Crystal	Symmetry	Case	Functional	Remark	Result
Nb12InSb3	Pmmm	neutral Nb vacancy (site 3 of 5), 32-atom cell	r²SCAN	-	mean outward shift of the defect site's first shell of neighbours 0.010 Å; largest shift of a host atom 0.079 Å
RbLiTeCl6	#149	-	r²SCAN	-	formation energy -1.4 eV/atom
orthorhombic perovskite SmRhO3	-	-	mBEEF	-	largest spin moment on one atom 5.048 μB
SnSi10C	Pm	neutral Si-on-Sn antisite, 72-atom cell, from the pure elements	MACE-MPA-0 (machine-learned potential)	-	formation energy -0.5 eV
Ti5Si2N3	Immm	-	PET-MAD-S 1.6 (machine-learned potential)	-	formation energy -1.3 eV/atom
Al3AsSb2	#6	Mg replacing Al (Mg_Al) (site 4 of 6), 1 of 12 replaced	PET-MAD-S 1.6 (machine-learned potential)	-	substitution energy 0.1 eV
Pb4SSe2Te	#12	(0 0 1) surface plane, film thickness 7.1 Å	PBEsol	doubtful: the cell's symmetry or starting geometry may have kept it from a lower structure	electron affinity 4.9 eV
Ni3In2	#194	(10-11) surface plane, film thickness 8.5 Å	r²SCAN	-	surface energy 1.3 J/m2